Simulation summary

Calculations on a free-standing (001) slab of monoclinic (P21/c) HfO2 with 6 cation layers (2 × 1 lateral supercell, no passivation, La_Hf ×1 and F_O ×1 per 53 Å² cell, dopants in the second cation plane) with r2SCAN on r2SCAN+rVV10 geometries (remark: the same calculation in r2SCAN+rVV10 missed its lab check; includes a lasting rearrangement of the host) yield a segregation energy from the film's middle (negative if favorable) of -0.564 eV per La.
With r2SCAN on r2SCAN+rVV10 geometries, we obtain for a free-standing (001) film of 6 cation layers cut from monoclinic (P21/c) ZrO2 (2×1 cell, bare, doped with 2 La for Zr and 1 O vacancy per 54 Å² cell, dopants in the second cation layer) (remark: the same calculation in r2SCAN+rVV10 missed its lab check; includes a lasting rearrangement of the host; the doped film is only metastable with the dopants in the middle) a segregation energy from the film's middle (negative if favorable) of -0.595 eV per La.
Calculations on a free-standing (001) slab of antipolar orthorhombic (Pbca) Hf0.5Zr0.5O2 with 6 cation layers (hkl in the 10.0 × 5.2 × 5.1 Å setting, alternating-plane Hf/Zr ordering, unpassivated, 2 La-substituted Hf sites and 1 O vacancy per 53 Å² cell, dopants in the first cation layer from the surface) with PBEsol on r2SCAN+rVV10 geometries (remark: the same calculation in r2SCAN+rVV10 missed its lab check; the doped film is only metastable with the dopants in the middle) yield a segregation energy from the film's middle (negative if favorable) of -1.166 eV per La.